Relaxed structures from a DFT study of Al on Sn's site in free-standing monolayer SnO

They can include metastable forms and reference structures, such as a clean host or a free molecule. Learned potentials proposed many of the starting structures, and made any amorphous part.

A slab (AlO50Sn49, charge -1), relaxed in r2SCAN+rVV10:
100
Lattice="18.7767 0 0 0 18.7767 0 0 0 18" pbc="T T F"
Sn 2.147 1.552 7.422
Sn 2.157 17.109 7.451
Sn 16.965 1.71 7.659
Sn 16.909 17.022 7.672
Sn 13.249 5.505 7.827
Sn 16.996 5.574 7.826
Sn 13.24 9.347 7.848
Sn 13.188 13.241 7.828
Sn 16.902 13.215 7.828
Sn 5.521 1.793 7.945
Sn 13.064 1.827 7.855
Sn 9.29 1.992 7.892
Sn 5.485 5.638 7.929
Sn 9.342 5.597 7.89
Sn 1.842 5.661 7.944
Sn 9.442 9.347 7.877
Sn 5.579 9.399 7.912
Sn 16.891 9.408 7.915
Sn 5.575 13.14 7.935
Sn 9.39 13.15 7.891
Sn 9.316 16.851 7.894
Sn 13.024 17.013 7.852
Sn 1.739 9.435 8.002
Sn 1.858 13.153 7.951
Sn 5.559 16.957 7.963
O 0.246 1.599 8.582
O 0.218 17.059 8.584
O 15.068 1.705 8.837
O 17.025 3.507 8.786
O 16.907 15.245 8.824
O 15 17.091 8.844
O 9.312 0.047 8.921
O 11.355 5.563 8.933
O 13.214 11.303 8.921
O 11.163 1.958 9.047
O 1.891 3.82 8.998
O 15.162 5.471 9.015
O 7.374 5.637 9.035
O 13.261 7.392 8.957
O 16.883 7.483 8.986
O 11.37 9.328 9.028
O 7.589 9.366 9.014
O 9.469 11.264 9.03
O 16.819 11.326 9.006
O 11.353 13.174 9.01
O 15.045 13.288 9.038
O 13.155 15.158 9.001
O 5.817 18.77 9.033
O 13.001 0.044 9.115
O 3.561 1.623 9.115
O 7.481 2.004 9.085
O 13.23 3.646 9.056
O 5.437 3.698 9.058
O 9.43 7.433 9.062
O 5.588 7.602 9.118
O 3.652 9.426 9.059
O 15.022 9.371 9.128
O 5.646 11.189 9.131
O 3.781 13.075 9.125
O 7.474 13.116 9.058
O 18.635 13.247 9.09
O 1.898 14.893 9.14
O 9.393 14.935 9.119
O 5.545 15.06 9.09
O 7.54 16.812 9.118
O 11.154 16.911 9.09
O 3.603 17.072 9.129
O 9.34 3.873 9.187
O 18.69 5.555 9.153
O 3.709 5.724 9.16
O 1.751 7.546 9.174
O 18.652 9.436 9.208
O 1.762 11.316 9.208
O 17.123 18.738 9.157
Al 0.182 18.722 9.334
Sn 0.095 3.463 10.03
Sn 15.173 3.573 10.087
Sn 11.36 7.42 10.15
Sn 15.075 15.205 10.09
Sn 0.048 15.277 10.06
Sn 7.517 0.02 10.226
Sn 11.128 0.049 10.214
Sn 15.085 0.008 10.159
Sn 3.605 3.623 10.223
Sn 11.283 3.779 10.223
Sn 15.069 7.414 10.188
Sn 7.489 7.512 10.213
Sn 7.541 11.229 10.216
Sn 11.359 11.273 10.153
Sn 15.007 11.336 10.19
Sn 11.281 15.031 10.222
Sn 7.383 3.798 10.258
Sn 18.675 7.463 10.296
Sn 3.69 7.564 10.292
Sn 3.722 11.262 10.295
Sn 18.65 11.381 10.293
Sn 7.468 14.987 10.262
Sn 3.676 15.103 10.263
O 1.376 18.703 10.551
Sn 3.398 18.746 10.578

A slab (AlO50Sn49, charge -1), relaxed in r2SCAN+rVV10:
100
Lattice="18.7767 0 0 0 18.7767 0 0 0 18" pbc="T T F"
Sn 16.868 2.048 7.52
Sn 16.868 16.732 7.52
O 17.44 0.002 7.659
Sn 1.771 1.923 7.718
Sn 1.771 16.857 7.717
Sn 5.568 1.764 7.945
Sn 5.623 5.538 7.93
Sn 5.623 13.242 7.929
Sn 5.568 17.015 7.944
Sn 13.347 1.787 7.966
Sn 9.433 1.859 7.972
Sn 9.421 5.44 7.998
Sn 1.863 5.754 7.97
Sn 5.731 9.39 7.951
Sn 9.407 9.39 8.005
Sn 1.863 13.025 7.97
Sn 9.421 13.34 7.998
Sn 9.433 16.921 7.973
Sn 13.347 16.993 7.966
Sn 13.218 5.573 8.071
Sn 16.851 5.841 8.105
Sn 1.938 9.39 8.067
Sn 13.029 9.39 8.079
Sn 16.85 12.939 8.105
Sn 13.218 13.207 8.072
Sn 16.874 9.39 8.194
O 1.542 0.001 8.846
O 18.633 1.933 8.843
O 18.632 16.847 8.843
O 1.819 3.783 8.943
O 1.819 14.996 8.943
O 13.099 0.002 9.033
O 3.567 1.79 8.974
O 5.729 7.462 9.049
O 5.729 11.318 9.048
O 3.567 16.99 8.973
O 9.449 0.001 9.126
O 15.385 1.701 9.059
O 7.479 1.806 9.081
O 11.335 1.919 9.05
O 5.527 3.618 9.086
O 16.902 3.957 9.08
O 7.464 5.475 9.114
O 3.777 5.622 9.134
O 9.389 7.348 9.062
O 9.389 11.432 9.062
O 3.776 13.158 9.133
O 7.464 13.305 9.113
O 16.902 14.823 9.08
O 5.527 15.161 9.086
O 11.335 16.861 9.051
O 7.479 16.973 9.081
O 15.385 17.079 9.059
Al 18.471 0.002 9.157
O 13.364 3.612 9.194
O 11.33 5.45 9.175
O 0.042 5.777 9.176
O 13.003 7.517 9.214
O 3.918 9.39 9.159
O 7.6 9.39 9.208
O 14.888 9.39 9.229
O 13.003 11.263 9.214
O 0.042 13.002 9.176
O 11.331 13.33 9.176
O 13.364 15.168 9.195
O 5.518 0.001 9.27
O 9.371 3.657 9.284
O 14.973 5.737 9.328
O 1.991 7.569 9.264
O 0.07 9.39 9.255
O 11.103 9.39 9.326
O 1.991 11.211 9.264
O 14.973 13.042 9.329
O 9.371 15.123 9.285
O 16.87 7.613 9.469
O 16.87 11.167 9.469
Sn 3.429 0.001 10.182
Sn 11.392 0.002 10.25
Sn 3.64 3.677 10.198
Sn 18.741 3.682 10.169
Sn 3.64 15.102 10.197
Sn 18.741 15.097 10.169
Sn 7.505 0.001 10.306
Sn 7.438 3.639 10.308
Sn 11.369 3.621 10.345
Sn 15.186 3.596 10.326
Sn 7.541 7.406 10.265
Sn 3.891 7.495 10.318
Sn 3.891 11.285 10.318
Sn 7.541 11.375 10.264
Sn 7.438 15.141 10.308
Sn 11.369 15.159 10.346
Sn 15.186 15.185 10.327
Sn 11.181 7.41 10.354
Sn 11.181 11.369 10.354
Sn 15.883 0.002 10.46
Sn 0.081 7.535 10.459
Sn 14.893 7.549 10.48
Sn 0.081 11.245 10.459
Sn 14.893 11.23 10.48

A slab (AlO50Sn49, charge -1), relaxed in HSE06:
100
Lattice="18.8887 0 0 0 18.8887 0 0 0 18" pbc="T T F"
Sn 1.984 1.201 7.395
Sn 2.211 16.973 7.471
Sn 17.27 1.931 7.559
Sn 9.36 2.126 7.735
Sn 5.444 1.801 7.837
Sn 13.349 1.905 7.762
Sn 13.039 13.276 7.837
Sn 16.854 13.286 7.804
Sn 9.431 17.143 7.819
Sn 13.083 17.214 7.838
Sn 9.366 5.523 7.873
Sn 13.502 5.53 7.855
Sn 5.386 5.61 7.924
Sn 17.199 5.816 7.911
Sn 9.512 9.25 7.906
Sn 13.215 9.338 7.886
Sn 5.776 9.425 7.875
Sn 1.847 9.651 7.917
Sn 16.918 9.659 7.904
Sn 9.494 13.244 7.895
Sn 2.037 13.306 7.929
Sn 5.868 13.252 7.922
Sn 16.866 17.011 7.86
Sn 1.835 5.802 8.033
Sn 5.623 17.098 7.955
O 0.072 1.054 8.477
O 0.297 16.84 8.59
O 11.36 2.148 8.735
O 9.403 0.296 8.833
O 7.416 2.135 8.787
O 17.402 3.649 8.793
O 11.523 5.476 8.814
O 18.764 13.338 8.847
O 15.581 1.632 8.865
O 3.821 9.562 8.927
O 9.553 11.223 8.926
O 13.051 11.279 8.908
O 9.506 15.206 8.933
O 16.745 15.173 8.858
O 13.046 15.265 8.906
O 5.799 0.063 8.992
O 13.143 0.221 9.012
O 5.169 3.611 9.007
O 13.606 3.633 9.029
O 7.286 5.505 8.979
O 13.402 7.365 9.028
O 17.024 7.774 8.999
O 18.79 9.765 9.038
O 5.907 11.246 9.048
O 14.844 13.285 8.996
O 14.92 17.153 8.956
O 3.303 1.452 9.122
O 1.761 3.945 9.122
O 15.449 5.577 9.104
O 3.65 5.934 9.125
O 9.448 7.232 9.105
O 5.672 7.626 9.066
O 1.75 7.835 9.139
O 11.361 9.165 9.092
O 7.737 9.29 9.108
O 15.018 9.505 9.104
O 16.807 11.512 9.112
O 4.084 13.191 9.064
O 5.819 15.211 9.053
O 3.681 17.016 9.144
O 7.682 17.119 9.07
O 11.233 17.237 9.072
O 9.389 3.855 9.236
O 1.94 11.478 9.172
O 7.712 13.233 9.152
O 11.288 13.253 9.176
O 18.8 5.864 9.379
O 2.025 14.71 9.47
Al 0.092 18.449 9.453
O 17.227 18.177 9.614
Sn 7.568 0.175 10.098
Sn 11.271 0.283 10.076
Sn 15.462 3.574 10.083
Sn 11.412 3.763 10.113
Sn 11.427 7.284 10.15
Sn 0.087 15.199 10.075
Sn 14.943 15.205 10.088
Sn 3.455 3.322 10.222
Sn 7.357 3.737 10.172
Sn 7.507 7.41 10.209
Sn 15.207 7.56 10.214
Sn 3.757 7.738 10.219
Sn 7.713 11.245 10.209
Sn 11.319 11.271 10.184
Sn 3.921 11.364 10.201
Sn 14.926 11.431 10.186
Sn 18.83 11.602 10.185
Sn 7.669 15.231 10.206
Sn 11.285 15.259 10.181
Sn 15.299 18.868 10.24
Sn 0.046 3.938 10.273
Sn 18.829 7.887 10.293
Sn 3.914 15.098 10.309
O 1.348 18.504 10.605
Sn 3.341 18.699 10.589

A slab (AlO50Sn49, charge -2, net moment 1 μB), relaxed in r2SCAN+rVV10:
100
Lattice="18.7767 0 0 0 18.7767 0 0 0 18" pbc="T T F"
Sn 2.238 1.479 7.315
Sn 3.14 17.252 7.339
Sn 6.097 16.855 7.469
Sn 17.053 1.71 7.687
Sn 5.479 9.491 7.726
Sn 16.699 16.904 7.676
Sn 5.576 1.606 7.831
Sn 5.349 5.518 7.793
Sn 1.862 5.56 7.844
Sn 9.217 5.604 7.828
Sn 13.266 5.591 7.841
Sn 17.224 5.577 7.822
Sn 13.247 9.166 7.781
Sn 9.34 9.257 7.757
Sn 17.039 9.469 7.83
Sn 1.856 9.629 7.79
Sn 9.509 13.061 7.802
Sn 13.149 13.061 7.833
Sn 16.739 13.094 7.75
Sn 5.734 13.367 7.75
Sn 13.095 2.039 7.927
Sn 9.374 2.086 7.903
Sn 1.92 13.576 7.923
Sn 13.035 17.092 7.92
Sn 9.443 16.943 8.031
O 0.353 1.071 8.12
O 16.381 15.038 8.524
O 17.299 3.492 8.832
O 1.833 3.588 8.835
O 11.253 5.676 8.781
O 1.828 7.614 8.838
O 5.417 7.589 8.836
O 11.288 9.114 8.841
O 7.407 9.379 8.834
O 18.467 16.868 8.839
O 6.139 18.546 8.766
O 7.445 2.084 8.884
O 5.314 3.595 8.922
O 15.41 5.541 8.925
O 7.185 5.595 8.93
O 17.174 7.569 8.905
O 15.141 9.258 8.937
O 13.156 11.008 8.88
O 9.479 11.106 8.926
O 5.588 11.346 8.88
O 1.89 11.632 8.915
O 7.605 13.038 8.855
O 3.95 13.437 8.93
O 18.511 13.385 8.909
O 13.133 15.082 8.913
O 5.957 15.25 8.93
O 12.987 0.194 9.046
O 9.449 0.266 9.024
O 14.996 1.95 8.958
O 9.209 7.414 9.026
O 3.633 9.576 8.991
O 9.544 14.841 8.988
O 14.984 17.197 9.008
O 3.578 1.438 9.089
O 11.266 2.191 9.132
O 3.606 5.627 9.09
O 13.326 7.336 9.1
O 0.118 9.63 9.064
O 16.863 11.273 9.069
O 11.409 12.991 9.08
O 14.877 13.014 9.111
O 9.28 3.954 9.199
O 13.266 3.96 9.209
O 17.055 0.318 9.33
O 0.112 5.595 9.268
O 11.285 16.968 9.264
Al 0.024 18.57 9.327
O 3.478 17.061 9.406
O 1.857 14.76 9.641
O 8.195 16.892 9.713
Sn 7.474 11.237 10.03
Sn 3.566 3.442 10.112
Sn 0.184 3.631 10.144
Sn 15.241 3.729 10.13
Sn 7.25 3.77 10.148
Sn 11.241 7.399 10.098
Sn 15.27 7.425 10.118
Sn 7.265 7.513 10.054
Sn 3.64 7.6 10.088
Sn 11.321 11.056 10.088
Sn 3.768 11.528 10.079
Sn 0.024 11.559 10.132
Sn 14.955 15.064 10.062
Sn 7.58 0.057 10.248
Sn 15.099 0.178 10.234
Sn 11.238 3.981 10.245
Sn 0.14 7.653 10.176
Sn 14.987 11.132 10.165
Sn 11.328 14.967 10.21
Sn 18.692 15.204 10.175
Sn 11.226 0.186 10.278
Sn 7.659 14.946 10.254
Sn 3.858 15.198 10.306
O 1.213 18.673 10.547
Sn 3.219 18.717 10.685

A slab (AlO50Sn49, charge -2, net moment 1 μB), relaxed in r2SCAN+rVV10:
100
Lattice="18.7767 0 0 0 18.7767 0 0 0 18" pbc="T T F"
Sn 2.79 16.974 7.317
Sn 2.306 1.227 7.374
Sn 16.672 16.867 7.645
Sn 16.705 13.022 7.891
Sn 5.596 1.655 8.042
Sn 17.156 1.728 8.003
Sn 5.508 9.5 8.022
Sn 13.127 13.092 8.049
Sn 5.758 13.242 8.025
Sn 1.868 13.474 8.032
Sn 5.73 16.889 7.995
Sn 5.33 5.531 8.089
Sn 9.24 5.575 8.125
Sn 13.226 9.129 8.076
Sn 9.403 9.245 8.057
Sn 16.96 9.416 8.136
Sn 1.784 9.575 8.079
Sn 9.516 13.06 8.094
Sn 13.022 17.121 8.099
Sn 9.383 2.081 8.181
Sn 13.289 5.516 8.17
Sn 1.856 5.572 8.229
Sn 17.194 5.56 8.188
O 0.418 0.982 8.269
Sn 13.113 1.983 8.257
Sn 9.31 16.915 8.302
O 16.228 15.015 8.409
O 18.355 16.828 8.902
O 15.087 17.286 9.046
O 7.451 2.103 9.132
O 5.266 3.555 9.148
O 11.264 5.617 9.087
O 5.461 7.653 9.144
O 7.485 9.394 9.114
O 13.117 11.053 9.067
O 3.875 13.326 9.087
O 18.415 13.399 9.104
O 6.028 18.651 9.142
O 3.536 1.366 9.222
O 17.336 3.482 9.193
O 7.162 5.581 9.228
O 1.794 7.621 9.225
O 11.324 9.082 9.192
O 3.603 9.583 9.223
O 9.566 11.115 9.202
O 5.604 11.305 9.249
O 1.792 11.585 9.168
O 7.633 12.966 9.153
O 5.915 15.073 9.245
O 13.155 15.185 9.152
O 12.939 0.114 9.314
O 9.391 0.226 9.264
O 14.997 1.885 9.306
O 1.805 3.69 9.291
O 15.391 5.477 9.302
O 9.234 7.38 9.309
O 17.081 7.565 9.267
O 15.053 9.257 9.281
O 16.802 11.25 9.315
O 14.865 13.034 9.296
O 9.482 14.84 9.297
O 3.801 16.896 9.288
O 11.241 2.135 9.446
O 3.653 5.694 9.41
O 13.32 7.271 9.403
O 0.038 9.6 9.353
O 11.435 13.077 9.359
O 11.174 16.943 9.39
O 9.275 3.942 9.513
Al 0.078 18.473 9.45
O 13.259 3.888 9.554
O 17.208 0.409 9.696
O 0.04 5.645 9.651
O 1.831 14.809 9.656
O 8.019 16.878 9.953
Sn 15.046 15.112 10.139
Sn 7.295 7.512 10.341
Sn 7.522 11.198 10.345
Sn 3.691 11.485 10.33
Sn 18.704 15.236 10.297
Sn 3.559 3.272 10.378
Sn 7.241 3.763 10.424
Sn 11.259 7.345 10.409
Sn 3.661 7.631 10.397
Sn 11.367 11.097 10.365
Sn 14.939 11.179 10.409
Sn 18.722 11.575 10.369
Sn 11.338 15.021 10.447
Sn 3.808 15.065 10.439
Sn 7.564 0.088 10.539
Sn 11.186 0.113 10.518
Sn 15.256 0.088 10.476
Sn 15.229 3.656 10.485
Sn 15.215 7.405 10.467
Sn 0.078 7.688 10.531
O 1.387 18.261 10.532
Sn 0.155 3.723 10.561
Sn 11.229 3.93 10.563
Sn 7.641 14.894 10.553
Sn 3.375 18.529 10.683

A slab (AlO50Sn49, charge -2, net moment 1 μB), relaxed in r2SCAN+rVV10:
100
Lattice="18.7767 0 0 0 18.7767 0 0 0 18" pbc="T T F"
Sn 16.95 17.085 7.413
Sn 2.006 17.304 7.441
Sn 2.17 1.682 7.464
Sn 16.863 1.685 7.809
Sn 9.337 1.851 7.842
Sn 16.862 5.451 7.849
Sn 17.045 13.185 7.825
Sn 13.393 13.275 7.805
Sn 9.322 16.675 7.786
Sn 13.224 16.967 7.789
Sn 5.602 1.778 7.913
Sn 13.023 1.764 7.895
Sn 13.097 5.517 7.892
Sn 1.943 5.569 7.929
Sn 5.687 5.643 7.924
Sn 9.377 5.676 7.907
Sn 16.901 9.252 7.923
Sn 13.249 9.403 7.861
Sn 5.576 9.459 7.9
Sn 9.448 9.529 7.892
Sn 1.739 13.156 7.93
Sn 5.376 13.166 7.913
Sn 9.388 13.19 7.862
Sn 5.46 16.924 7.87
Sn 1.764 9.263 7.973
O 0.304 1.775 8.616
O 17.069 15.242 8.707
O 0.077 17.366 8.651
O 15.249 17.199 8.847
O 9.333 18.59 8.81
O 13.334 11.368 8.934
O 7.345 13.167 8.921
O 11.472 13.249 8.861
O 1.775 15.067 8.918
O 7.462 16.663 8.931
O 11.227 16.701 8.863
O 5.837 18.708 8.938
O 14.907 1.711 8.979
O 16.875 3.575 9
O 5.673 3.68 9.029
O 9.362 3.798 8.997
O 18.713 5.496 8.971
O 13.145 7.473 8.971
O 9.432 7.632 9.022
O 3.675 9.345 9.049
O 11.375 9.512 9.036
O 7.568 9.557 9.006
O 16.929 11.183 8.975
O 13.406 15.166 8.993
O 12.936 18.686 9.007
O 3.687 1.715 9.102
O 7.597 1.849 9.103
O 11.094 1.806 9.114
O 13.033 3.633 9.073
O 14.946 5.465 9.054
O 11.24 5.644 9.099
O 3.936 5.676 9.124
O 7.527 5.698 9.137
O 16.806 7.342 9.053
O 5.715 7.644 9.06
O 15.031 9.33 9.125
O 1.722 11.157 9.089
O 5.506 11.267 9.132
O 9.47 11.434 9.103
O 15.248 13.258 9.054
O 5.346 15.063 9.052
O 3.523 17.17 9.06
O 1.997 3.921 9.211
O 1.862 7.388 9.203
O 18.688 9.2 9.173
O 3.561 13.096 9.154
O 18.702 13.174 9.211
O 9.373 14.855 9.198
Al 0.124 0.189 9.519
O 17.173 0.546 9.766
Sn 15.304 15.254 10.049
Sn 0.016 15.435 10.005
Sn 0.092 3.506 10.081
Sn 11.436 11.419 10.13
Sn 11.382 15.006 10.14
Sn 7.544 18.637 10.124
Sn 11.136 18.604 10.114
Sn 15.024 3.582 10.179
Sn 7.521 3.717 10.225
Sn 11.185 3.701 10.233
Sn 14.985 7.387 10.209
Sn 7.547 7.634 10.21
Sn 11.312 7.563 10.184
Sn 15.128 11.315 10.178
Sn 7.457 11.372 10.191
Sn 7.373 14.959 10.186
Sn 3.491 15.197 10.181
Sn 15.211 0.026 10.303
Sn 3.794 3.675 10.252
Sn 18.701 7.288 10.253
Sn 3.795 7.501 10.266
Sn 3.604 11.228 10.263
Sn 18.692 11.237 10.268
Sn 3.47 0.032 10.541
O 1.46 0.102 10.587

A slab (AlO50Sn49, charge -2, net moment 1 μB), relaxed in HSE06:
100
Lattice="18.8887 0 0 0 18.8887 0 0 0 18" pbc="T T F"
Sn 2.856 17.062 7.247
Sn 2.35 1.168 7.388
Sn 16.725 16.95 7.675
Sn 16.748 13.108 7.952
Sn 1.894 13.507 8.031
Sn 5.766 17.015 8.025
Sn 5.67 1.721 8.064
Sn 17.367 1.786 8.104
Sn 1.763 9.622 8.103
Sn 5.622 9.578 8.069
Sn 13.189 13.186 8.149
Sn 5.832 13.307 8.055
Sn 5.374 5.521 8.197
Sn 13.289 9.181 8.204
Sn 9.514 9.318 8.162
Sn 16.996 9.489 8.223
Sn 9.604 13.161 8.17
Sn 13.105 17.264 8.204
O 0.447 0.897 8.251
Sn 9.478 2.132 8.279
Sn 13.375 5.536 8.32
Sn 9.321 5.603 8.253
Sn 17.307 5.572 8.336
Sn 13.211 1.997 8.426
Sn 1.883 5.645 8.38
Sn 9.358 17.029 8.392
O 16.273 15.108 8.456
O 18.421 16.904 8.912
O 7.487 2.239 9.076
O 13.165 11.147 9.133
O 3.917 13.383 9.078
O 18.503 13.463 9.095
O 15.2 17.45 9.095
O 6.102 18.812 9.134
O 5.186 3.536 9.233
O 11.333 5.649 9.2
O 5.586 7.807 9.233
O 7.625 9.51 9.192
O 3.63 9.66 9.176
O 1.8 11.653 9.173
O 7.706 13.02 9.176
O 5.987 15.148 9.243
O 3.449 1.287 9.291
O 17.57 3.501 9.315
O 1.765 7.73 9.314
O 11.407 9.119 9.339
O 9.708 11.224 9.258
O 5.665 11.363 9.313
O 13.232 15.363 9.279
O 3.843 16.961 9.252
O 12.974 0.114 9.422
O 9.417 0.285 9.361
O 7.158 5.593 9.386
O 3.716 5.912 9.419
O 9.285 7.407 9.397
O 17.147 7.656 9.365
O 15.092 9.332 9.41
O 18.884 9.708 9.36
O 16.844 11.337 9.394
O 14.908 13.144 9.4
O 9.519 14.949 9.368
O 15.067 1.917 9.503
O 1.859 3.824 9.547
O 15.524 5.48 9.462
O 13.415 7.287 9.53
O 11.526 13.222 9.47
O 11.193 17.071 9.465
Al 0.079 18.529 9.454
O 11.326 2.171 9.597
O 1.845 14.868 9.623
O 13.339 3.949 9.739
O 9.343 3.977 9.651
O 17.371 0.431 9.757
O 0.021 5.748 9.802
O 8.058 16.998 10.04
Sn 15.129 15.22 10.208
Sn 3.716 11.535 10.322
Sn 18.837 15.305 10.285
Sn 7.359 7.588 10.427
Sn 3.72 7.781 10.421
Sn 7.589 11.29 10.399
Sn 18.822 11.661 10.375
Sn 3.821 15.121 10.409
Sn 3.562 3.081 10.495
Sn 7.302 3.771 10.508
Sn 11.332 7.377 10.522
Sn 11.45 11.218 10.457
Sn 15.003 11.274 10.498
Sn 11.393 15.161 10.531
Sn 7.589 0.08 10.585
Sn 11.228 0.123 10.612
Sn 15.455 0.087 10.566
Sn 15.311 7.463 10.579
Sn 0.055 7.812 10.603
Sn 7.673 14.993 10.588
O 1.363 18.253 10.552
Sn 15.277 3.692 10.657
Sn 11.293 3.964 10.703
Sn 3.337 18.541 10.702
Sn 0.164 3.864 10.753

A slab (AlO50Sn49, charge +1), relaxed in HSE06:
100
Lattice="18.8887 0 0 0 18.8887 0 0 0 18" pbc="T T F"
Sn 2.121 2.236 7.493
Sn 2.24 16.745 7.501
Sn 17.106 1.692 7.705
Sn 16.973 17.073 7.721
Sn 13.37 9.472 7.938
Sn 1.97 12.977 7.937
Sn 13.184 13.403 7.92
Sn 17.04 13.362 7.858
Sn 13.163 1.768 8.013
Sn 5.645 1.973 7.971
Sn 9.405 2.012 8.029
Sn 13.393 5.5 7.95
Sn 9.532 5.637 8.003
Sn 17.085 5.629 7.971
Sn 9.517 9.36 7.994
Sn 16.936 9.559 7.99
Sn 5.632 13.114 8.033
Sn 9.4 13.21 8.002
Sn 9.3 17.005 8.022
Sn 5.673 17.101 7.976
Sn 13.035 17.093 8.002
O 0.42 1.258 8.126
Sn 5.532 5.684 8.073
Sn 1.731 5.86 8.084
Sn 5.627 9.325 8.051
Sn 1.755 9.45 8.137
O 0.414 17.128 8.51
O 2.1 15.027 8.701
O 5.898 0.105 8.907
O 1.702 3.778 8.908
O 15.133 17.108 8.902
O 15.186 1.663 8.975
O 3.549 1.771 9.035
O 17.309 3.373 8.983
O 13.468 7.456 8.994
O 16.933 7.562 9.005
O 13.311 11.487 8.998
O 0.077 13.308 9.047
O 15.145 13.523 8.99
O 17.189 15.352 8.963
O 3.628 17.246 9.036
O 9.289 0.087 9.096
O 15.33 5.39 9.147
O 11.548 5.611 9.095
O 7.514 5.666 9.059
O 7.614 9.307 9.133
O 11.526 9.406 9.093
O 9.497 11.264 9.142
O 16.923 11.559 9.059
O 11.328 13.269 9.128
O 5.541 15.108 9.129
O 17.318 18.79 9.126
O 11.269 1.899 9.214
O 7.526 2.151 9.155
O 13.34 3.605 9.184
O 9.589 7.473 9.207
O 3.701 9.372 9.192
O 5.68 11.175 9.203
O 3.778 13.063 9.248
O 7.486 13.143 9.182
O 9.351 15.05 9.187
O 13.146 15.279 9.205
O 11.131 17.04 9.201
Al 0.239 18.773 9.225
O 5.444 3.837 9.269
O 9.514 3.907 9.304
O 3.527 5.738 9.254
O 5.596 7.499 9.325
O 15.144 9.545 9.29
O 18.662 9.568 9.281
O 1.818 11.264 9.345
O 7.488 16.945 9.259
O 13.12 18.845 9.314
O 18.755 5.666 9.409
O 1.651 7.665 9.381
Sn 0.201 15.309 9.98
Sn 15.272 3.512 10.219
Sn 11.533 7.493 10.248
Sn 11.426 11.351 10.239
Sn 15.099 11.546 10.25
Sn 3.724 15.112 10.209
Sn 15.14 15.294 10.188
Sn 15.196 18.831 10.248
Sn 7.469 0.096 10.293
Sn 0.036 3.73 10.281
Sn 3.582 3.705 10.284
Sn 7.603 7.483 10.336
Sn 15.172 7.531 10.28
Sn 7.586 11.226 10.32
Sn 11.234 15.136 10.347
Sn 11.17 0.026 10.377
Sn 11.427 3.782 10.366
Sn 7.538 3.892 10.367
Sn 18.663 7.666 10.446
Sn 3.792 11.227 10.421
Sn 18.762 11.492 10.353
Sn 7.468 15.069 10.351
O 1.4 0.028 10.455
Sn 3.397 0.045 10.507
Sn 3.688 7.567 10.458

A slab (AlO50Sn49, charge +1), relaxed in HSE06:
100
Lattice="18.8887 0 0 0 18.8887 0 0 0 18" pbc="T T F"
Sn 16.76 16.834 7.444
Sn 2.26 2.04 7.482
Sn 2.08 5.84 7.902
Sn 16.791 1.937 7.978
Sn 17.066 5.568 7.969
Sn 5.665 5.747 8.014
Sn 5.592 9.712 8.05
Sn 13.443 13.227 8.026
Sn 1.861 17.05 7.955
Sn 13.217 17.209 8.017
Sn 5.748 1.625 8.082
Sn 13.106 5.573 8.126
Sn 9.292 5.706 8.105
Sn 17.029 9.245 8.13
Sn 13.33 9.266 8.072
Sn 1.826 9.487 8.123
Sn 9.466 9.548 8.069
Sn 16.985 13.076 8.077
Sn 1.653 13.249 8.102
Sn 9.601 13.24 8.101
O 18.523 17.647 8.121
Sn 9.368 1.865 8.18
Sn 12.989 1.944 8.213
Sn 5.612 13.332 8.159
Sn 9.463 16.859 8.176
Sn 5.727 16.87 8.256
O 0.434 1.776 8.511
O 2.223 3.786 8.671
O 17.012 15.248 8.876
O 15.326 17.429 8.939
O 3.663 1.492 8.985
O 0.237 5.555 9.037
O 5.649 7.769 9.046
O 1.429 15.303 9.03
Al 18.874 0.155 9.143
O 5.588 3.598 9.095
O 17.2 3.675 9.085
O 15.148 5.471 9.105
O 13.429 11.217 9.093
O 7.62 13.227 9.113
O 13.494 15.306 9.075
O 14.987 1.974 9.193
O 11.15 5.715 9.248
O 9.298 7.678 9.227
O 11.425 9.389 9.183
O 7.51 9.716 9.165
O 16.975 11.184 9.225
O 11.68 13.242 9.218
O 3.449 13.38 9.24
O 9.42 18.771 9.249
O 13.071 0.078 9.307
O 9.266 3.853 9.279
O 3.906 5.742 9.282
O 7.369 5.731 9.314
O 17.078 7.298 9.264
O 13.234 7.379 9.326
O 1.991 7.591 9.258
O 15.187 9.204 9.334
O 3.724 9.624 9.258
O 1.682 11.343 9.287
O 9.634 11.416 9.305
O 3.776 16.921 9.295
O 11.368 16.931 9.262
O 5.822 18.729 9.325
O 7.571 1.819 9.389
O 18.847 9.29 9.356
O 5.534 11.573 9.385
O 15.23 13.245 9.361
O 9.622 14.942 9.432
O 7.635 16.753 9.423
O 11.144 1.947 9.46
O 13.063 3.828 9.481
O 18.689 13.219 9.472
O 5.615 14.971 9.579
O 1.544 18.381 9.643
O 17.274 0.683 9.661
Sn 0.274 3.56 9.973
Sn 3.784 3.734 10.193
Sn 15.246 15.285 10.239
Sn 7.441 7.721 10.346
Sn 18.671 15.173 10.291
Sn 15.307 0.105 10.398
Sn 7.404 3.762 10.422
Sn 15.053 3.774 10.42
Sn 0.09 7.347 10.395
Sn 15.158 7.323 10.422
Sn 11.269 7.567 10.406
Sn 3.86 7.674 10.381
Sn 15.145 11.201 10.421
Sn 11.544 11.317 10.351
Sn 7.582 11.459 10.406
Sn 11.57 15.095 10.409
Sn 3.51 18.79 10.435
Sn 11.11 3.865 10.536
Sn 18.784 11.211 10.51
Sn 3.625 11.463 10.451
Sn 3.683 15.131 10.497
Sn 7.597 18.779 10.523
Sn 11.271 18.824 10.492
Sn 7.676 14.942 10.556
